According to MACE-MPA-0 (machine-learned potential), ZrTaNbMo3C6 (space group Pm) has an atomic volume of 11.2 Å³/atom.